Simulation summary

With PBEsol ΔSCF on r2SCAN+rVV10 geometries, we obtain for an O atom (in C10H18HfNO; bonded to C and Hf; accepting an H bond from O) of the adsorbed product of the step O-Hf(C5H5)(NMe2)2* + iPrOH → O-Hf(C5H5)(NMe2)(OiPr)* + HNMe2 (earlier: HfCp(NMe2)3 binds at O-H and loses NMe2 as HNMe2) on silanol-terminated SiO2 (α-cristobalite, (101) face) with 4.9 single ≡Si–OH sites per nm² (adsorbate coverage of 0.61 per nm²) (remark: not checked against measurements; the product may have lower forms) a core-level O 1s binding-energy shift (relative to O bonded to H and C in gaseous iPrOH) of -1.56 eV.
With DFT-HSE06, we obtain for Si on C's site near the interface of SiO2 on the polar faces of 4H-SiC (6.4 Å into the 4H-SiC from interface 1, the Si face, (0001), of 4H-SiC against SiO2, at a site bonded to 4 Si) (remark: one site in one model; this method missed its lab check) a U_eff (q = +1) of 0.56 eV.
With r2SCAN+rVV10, we obtain for atomic N adsorbed on Si0.5Ge0.5(100)-(2×1), with one Cl on each dimer atom (coverage 0.82 per nm²) (remark: one random arrangement of the alloy; a bond of the surface opens) an adsorbate net charge from Bader analysis of -2.36 e, a shift in the local vacuum level above the surface upon adsorption of -0.09 eV and an absolute Hirshfeld spin moment of the adsorbate of 0.04 μB.
Calculations on an In atom (with a share of the trapped electrons; neighbours O at 2.05, 2.13, 2.26 and 2.32 Å; nearest metal In at 2.76 Å; 2.5 Å from the defect) at interstitial H (charge -1; as a hydroxyl; nearest metals In at 2.5 Å, In at 2.5 Å, In at 2.8 Å, Zn at 2.8 Å and In at 3.0 Å) in non-crystalline InGaZnO4 formed by cooling at 270 kelvin per picosecond with LAK on r2SCAN geometries (remark: such values missed their lab check, which had only other elements; a learned potential made the glass; metals trap two of the electrons, and in HSE06 such forms are almost never as stable as charge +1) yield a ¹¹⁵In NMR quadrupolar coupling parameter C_Q of 273 MHz and a quadrupole asymmetry parameter η of 0.84.
With r2SCAN+rVV10//rev-vdW-DF2, we obtain for *(CH3)3CNH2 → *(CH3)3CNH + *H on Mo3Si(110) (Si-terminated) (remark: the same calculation in rev-vdW-DF2 missed its lab check) a forward activation barrier from the adsorbed reactant of 1.35 eV and an apparent activation energy relative to the gas-phase reactant of 0.03 eV.
With r2SCAN + Boltzmann transport with a constant mean free path, we obtain for WRh3 [P63/mmc] (r2SCAN structure) (remark: this method missed its lab check) an initial slope dρ_H/dB of the ordinary Hall resistivity for B ∥ a at 295 K (negative if electron-like) of 0.599 ×10⁻¹⁰ m³/C, a normal Hall coefficient at 295 K in a weak magnetic field parallel to c (negative for n-type conduction) of 2.23 ×10⁻¹⁰ m³/C and a low-field ordinary Hall constant at 295 K, averaged over field directions (positive if hole-like) of 1.14 ×10⁻¹⁰ m³/C.
With r2SCAN+rVV10, we obtain for the reaction O-H* + MoCl5 → O-MoCl4* + HCl (first ligand exchange) on hydroxyl-covered α-Al2O3(0001) surface bearing 15.3 bridging OH groups nm⁻² (lateral cell area of 1.37 nm²) a zero-point correction to the activation barrier (from an intermediate) of -0.09 eV, a ZPE contribution to the saddle-point energy relative to the separated reactants of -0.11 eV, a zero-point energy correction to the adsorption energy before reaction of -0.04 eV and a zero-point energy correction to the reaction energy from the separated reactants to the separated products of -0.14 eV.
With HSE06+rVV10 on r2SCAN+rVV10 geometries, we obtain for one Mo atom on free-standing monolayer h-BN with a six-atom hole (one ring) whose 6 rim atoms each carry one H (remark: the same calculation in r2SCAN+rVV10 missed its lab check; a lower state that displaces an atom of the sheet isn't counted) an E_bind at the most favourable binding site, free-atom reference, positive when bound of 0.28 eV and a lowest-energy-site energy with respect to an adatom on the pristine monolayer of -0.04 eV.
With r2SCAN + transition-state theory, we obtain for an O vacancy in amorphous Ga-Zn oxide (Ga:Zn = 1:2) (mean over samples) (remark: a learned potential made the glass; not checked against measurements) an Ea of defect diffusion in charge state +2, 100–400 °C of 1.45 eV.
Calculations on the aqueous oxidation of the Si-Si bond of Si(GeH3)(SiH3)(OH)-SiH3 (a cluster model of SiGe) by HO2⁻ (extra explicit H2O: 3, etchant: 1 mol/L, reaction type: multistep oxidation) with r2SCAN-D4/SMD//B3LYP-D4 (remark: this method missed its lab check) yield a Gibbs energy of activation at 25 °C taken as the largest increase from the reactants or any preceding minimum of 38.3 kJ mol⁻¹ and a lg(k/s⁻¹) per bond from Eyring theory at 25 °C and c(etchant) = 1 mol/L of 6.1.
Calculations on gaseous SnHEt2 (name: diethylhydridotin) with ωB97X-D3(BJ) yield a charge on the Sn atom from Hirshfeld population analysis (HPA) of 0.30 e, a partial charge (Hirshfeld) of the lone H on central Sn of -0.11 e, a Hirshfeld charge of each ethyl fragment of -0.10 e, an unpaired spin population on tin from Hirshfeld analysis of 0.75, an unpaired spin population on the terminal H of the central Sn from Hirshfeld analysis of 0.06 and a Hirshfeld spin population on each ethyl ligand of 0.1.
With HSE06 on r2SCAN geometries, we obtain for a Ga atom (bonded to 4 O; 2.44 Å from the defect) at an O vacancy holding one H (charge -1; as H on metal; the missing O was bonded to 2 Ga and 2 Zn; nearest metals Ga at 1.1 Å, Ga at 1.7 Å, Zn at 2.5 Å, Ga at 3.2 Å and Zn at 3.4 Å) in amorphous ternary oxide containing gallium and zinc in a mole ratio of 2 to 1 (remark: such values missed their lab check; a learned potential made the glass; metals trap two of the electrons, and in HSE06 such forms are almost never as stable as charge +1; includes a lasting rearrangement of the glass) a NQCC C_Q for Ga-71 of 22.0 MHz.